Simulation summary

Formula	Symmetry	Case	Theory	Result
strontium hydroxide	Pnma, orthorhombic	-	the Bethe-Salpeter equation (on r2SCAN's bands)	lowest singlet exciton binding energy from the Bethe–Salpeter equation 0.939 eV; splitting between the lowest singlet and the lowest bright exciton 0.000 meV; energy difference ΔE between the first non-dark singlet state and the lowest singlet state 0.000 meV; total oscillator strength density of the lowest-lying bright exciton 2.56 per nm³; oscillator strength f of the lowest-energy bright exciton, maximized over light polarization 7.7 per nm³; E(S_1) − E(T_1) 214.6 meV
TaRuH3	Pm-3m, cubic	-	r2SCAN meta-GGA	formation energy per atom 0.23 eV per atom
Zr2Tc3Mn	R-3m	-	r2SCAN meta-GGA	mean atomic volume 16.9 Å³ per atom
Na3ScCl6	R-3	temperature: 300	r2SCAN meta-GGA	phonon thermal conductivity κ_ph in the direction where it is highest, from the Boltzmann equation with r2SCAN at room temperature 1.00 W m⁻¹ K⁻¹; lowest principal lattice thermal conductivity at room temperature from the phonon Boltzmann equation with r2SCAN force constants 0.83 W m⁻¹ K⁻¹; κ_ph anisotropy ratio (max/min, 300 K, r2SCAN-BTE) 1.20; lattice contribution to the thermal conductivity at room temperature (directional average, single isotope per element, r2SCAN + BTE) 0.94 W m⁻¹ K⁻¹; mean relative phonon linewidth at room temperature (r2SCAN) 7.4 %; relative coherence contribution to the lattice thermal conductivity at room temperature (r2SCAN) 34 %